1. Zn3S2Te (P63mc, hexagonal): r2SCAN (remark: without LO-TO splitting) ω_max(Γ) 335 cm^-1
2. MgV5 (Cmmm, orthorhombic), using the V5Al cell parameters: PET-MAD-S 1.6 (machine-learned potential) (remark: without LO-TO splitting) ω_max(Γ) 411 cm^-1